{"formula": "LiAlTe2", "sg": "R-3m", "xc": "HSE06@PBE", "computed bandgap energy [eV]": 0.64}
{"formula": "orthorhombic VMo2WS8", "sg": "Imm2", "case": "under +1.5% shear between [001] and [010]", "xc": "r2SCAN meta-GGA", "electronic density of states near the Fermi level (within about 0.4 eV) [states/eV per atom]": 0.216}